[PBEsol] gamma-Ni, (111)-oriented surface, 12.0 Å slab: mean nearest-neighbor separation = 2.434 Å, film thickness (nucleus to nucleus) = 9.940 Å, shortest nearest-neighbor distance = 2.427 Å
[PBE] delafossite AgRhO2 (space group #166), (11-20)-oriented surface, 9.3 Å slab: mean nearest-neighbor separation = 2.047 Å, film thickness (nucleus to nucleus) = 7.612 Å, shortest nearest-neighbor distance = 2.004 Å
[PBEsol] Ni2GeSi (space group #31), (100)-oriented surface, 10.1 Å slab: mean nearest-neighbor separation = 2.277 Å, film thickness (nucleus to nucleus) = 8.534 Å, shortest nearest-neighbor distance = 2.223 Å
[PBEsol] TaTiRu2 (space group #123), (110)-oriented surface, 4.3 Å slab: mean nearest-neighbor separation = 2.542 Å, film thickness (nucleus to nucleus) = 2.166 Å, shortest nearest-neighbor distance = 2.538 Å
[PBE] MnP-type ZrTe, (001)-oriented surface, 10.5 Å slab: mean nearest-neighbor separation = 2.880 Å, film thickness (nucleus to nucleus) = 9.906 Å, shortest nearest-neighbor distance = 2.836 Å
[PBE+D3(BJ)] InGaSe2 (space group #8), isolated sheet, 2-layer: mean nearest-neighbor separation = 2.541 Å, thickness d from the bottommost to the topmost atom = 13.33 Å, mean spacing of neighbouring layers = 8.128 Å
[PBEsol] Au5CuSn6 (space group #164), (10-10)-oriented surface, 7.5 Å slab: mean nearest-neighbor separation = 2.710 Å, film thickness (nucleus to nucleus) = 5.906 Å, shortest nearest-neighbor distance = 2.584 Å
[PBEsol] Hg2SSe (space group #156), (11-20)-oriented surface, 4.3 Å slab: mean nearest-neighbor separation = 2.477 Å, film thickness (nucleus to nucleus) = 2.727 Å, shortest nearest-neighbor distance = 2.438 Å
[PBEsol] Ca3BN3 (space group #123), (110)-oriented surface, 10.0 Å slab: mean nearest-neighbor separation = 1.882 Å, film thickness (nucleus to nucleus) = 7.508 Å, shortest nearest-neighbor distance = 1.354 Å
[PBEsol] CoNi2Si6 (space group #164), (10-10)-oriented surface, 9.8 Å slab: mean nearest-neighbor separation = 2.275 Å, film thickness (nucleus to nucleus) = 8.666 Å, shortest nearest-neighbor distance = 2.224 Å
[r2SCAN+rVV10] GeIn2Te4 (space group R-3m), sheet, 1 layer: mean nearest-neighbor separation = 2.901 Å, thickness d from the bottommost to the topmost atom = 10.36 Å, lattice parameter a = 4.229 Å
[PBE+D3(BJ)] Al2TeSe (space group #160), isolated sheet, 2-layer: mean nearest-neighbor separation = 2.548 Å, thickness d from the bottommost to the topmost atom = 13.43 Å, mean spacing of neighbouring layers = 8.550 Å